Simulation summary

Q: What does DFT (r2SCAN) give for a Zn atom (bonded to 4 O and 1 H; to 4 O without the defect; 1.72 Å from the defect) at interstitial H (charge -1; as H on metal; nearest metals Zn at 1.7 Å, Zn at 1.7 Å, Ga at 2.6 Å, Ga at 3.0 Å and Zn at 3.6 Å) in amorphous mixed oxide of indium, gallium and zinc in the atomic proportions 1:3:2 (remark: not checked against measurements; a learned potential made the glass; usually not the lowest form at this charge; without the cell's charged background, about 0.2 eV higher per unit of positive charge; with the core hole its sign may differ)?
A: The Zn 1s BE shift (initial state only) vs. mean Zn BE of the defect-free film is -0.06 eV and the Zn 1s BE shift (initial state only, same atom, defective minus pristine) is -0.31 eV.

Task: estimate the DFT (r2SCAN) result for a Zn atom (bonded to 4 O; 3.69 Å from the defect) (the higher in shift of 2 such) at an O vacancy (charge 0; the missing O was bonded to 1 In and 3 Zn; nearest metals Zn at 1.5 Å, In at 1.9 Å, Zn at 2.3 Å, Zn at 2.5 Å and Zn at 3.7 Å) in amorphous In-Ga-Zn oxide (In:Ga:Zn = 2:1:2) (remark: not checked against measurements; a learned potential made the glass; with the core hole its sign may differ).
Answer: Zn 1s BE shift (initial state only) vs. mean Zn BE of the defect-free film 0.17 eV and Zn 1s BE shift (initial state only, same atom, defective minus pristine) -0.08 eV

Q: What does DFT (r2SCAN) give for a Zn atom (with a share of the trapped electrons; neighbours O at 2.03, 2.04 and 2.07 Å; nearest metal In at 2.64 Å; 5.49 Å from the defect) at interstitial H (charge -1; as a hydroxyl; nearest metals Ga at 2.6 Å, Ga at 2.7 Å, In at 2.9 Å, Ga at 3.0 Å and Ga at 3.4 Å) in amorphous InGaZnO4 (remark: not checked against measurements; a learned potential made the glass; metals trap two of the electrons, and in HSE06 such forms are almost never as stable as charge +1; includes a lasting rearrangement of the glass; without the cell's charged background, about 0.2 eV higher per unit of positive charge; with the core hole its sign may differ)?
A: The Zn 1s BE shift (initial state only) vs. mean Zn BE of the defect-free film is 0.95 eV and the Zn 1s BE shift (initial state only, same atom, defective minus pristine) is 0.63 eV.

Q: What does DFT (r2SCAN) give for a Zn atom (bonded to 4 O; 3.31 Å from the defect) at interstitial H (charge -1; as H on metal; nearest metals Zn at 1.6 Å, Zn at 1.8 Å, Zn at 2.2 Å, Zn at 3.3 Å and Zn at 3.3 Å) in a-In-Zn-O (cation ratio In:Zn = 1:5) (remark: not checked against measurements; a learned potential made the glass; usually not the lowest form at this charge; includes a lasting rearrangement of the glass; without the cell's charged background, about 0.2 eV higher per unit of positive charge; with the core hole its sign may differ)?
A: The Zn 1s BE shift (initial state only) vs. mean Zn BE of the defect-free film is 0.12 eV and the Zn 1s BE shift (initial state only, same atom, defective minus pristine) is 0.07 eV.